Calculated properties

When a-Ti0.51Al0.31Zr0.18O1.85 is calculated with r2SCAN+rVV10 (remark: a learned potential made the glass; this method failed its lab check; its conductivities tend to be low), the Allen-Feldman thermal conductivity (100 K) is 0.509 W/(m K), the Allen-Feldman thermal conductivity (150 K) is 0.772 W/(m K), the Allen-Feldman thermal conductivity (200 K) is 0.967 W/(m K), the Allen-Feldman thermal conductivity (250 K) is 1.11 W/(m K), the Allen-Feldman thermal conductivity (400 K) is 1.34 W/(m K) and the Allen-Feldman thermal conductivity (500 K) is 1.42 W/(m K). When a-Ta0.32Zr0.31Hf0.25Si0.12O2.16 is calculated with r2SCAN+rVV10 (remark: a learned potential made the glass), the harmonic heat capacity (500 K) is 0.409 J/(g K) and the harmonic heat capacity (600 K) is 0.424 J/(g K). We ran r2SCAN on Co0.58Nb0.16Si0.16B0.1 metallic glass (remark: a learned potential made the glass) and found that its harmonic heat capacity (500 K) is 0.434 J/(g K) and its harmonic heat capacity (600 K) is 0.440 J/(g K). We ran r2SCAN+rVV10 on amorphous zirconium magnesium lanthanum oxynitride (Zr0.57Mg0.29La0.14O0.656N0.656) (remark: a learned potential made the glass; this method failed its lab check; its conductivities tend to be low) and found that its Allen-Feldman thermal conductivity (600 K) is 1.04 W/(m K). We ran r2SCAN+rVV10 on a-Bi0.63Nb0.25Al0.12O1.75 (remark: a learned potential made the glass) and found that its electronic dielectric constant is 4.75 and its static dielectric constant is 28.6. We ran r2SCAN+rVV10 on amorphous silicon magnesium oxynitride (Si0.6Mg0.4O0.702N0.598) (remark: a learned potential made the glass) and found that its electronic dielectric constant is 3.22 and its static dielectric constant is 8.48. We ran r2SCAN with HSE06's shift on amorphous In63Sn32Mg5 oxide (remark: a learned potential made the glass) and found that its refractive index at 633 nm is 2.098. When amorphous Ge34Sb13Se30Te23 is calculated with r2SCAN+rVV10 (remark: a learned potential made the glass; this method failed its lab check; its conductivities tend to be low), the Allen-Feldman thermal conductivity (600 K) is 0.158 W/(m K).